DFT results

According to DFT-LDA, ordered MgSe₀.₅Te₀.₅ (11-20) (space group R-3m) (12.1 Å film) (remark: doubtful: it includes the strain energy of another functional's geometry) has a surface energy per unit area of 0.69 J/m^2.

According to AM05, the (110) face of Sc₃AuAl₂ intermetallic (space group P4/mmm) (4.8 Å film) (remark: doubtful: it includes the strain energy of another functional's geometry) has a surface energy per unit area of 1.51 J/m^2.

According to r2SCAN meta-GGA, the (100) face of Mg₅HfAu₆ intermetallic (space group C2/m) (13.9 Å film) has a surface energy per unit area of 0.87 J/m^2.

At the r2SCAN meta-GGA level, the (100) face of strontium cobalt antimonide SrCo₂Sb₂ (space group I4/mmm) (8.6 Å film) shows a surface energy per unit area of 0.76 J/m^2.